DFT results

bare Ir(111) slab, surface Ir atom (bonded to 9 Ir, and to Cl of the adsorbate; level with the adsorbate-free surface's top heavy atom; one of 3 alike) beside the adsorbed product of the step HfCl4 → HfCl3* + Cl*, surface coverage 0.98 nm⁻² | RPBE ΔSCF on r2SCAN+rVV10 geometries (remark: its lab check passed, but had no case like this; the product may have lower forms) | core-level Ir 4f7/2 binding energy (from the Fermi level, calibrated to one measured line) 60.42 eV | core-level Ir 4f7/2 binding-energy shift (relative to the substrate's own line) -0.39 eV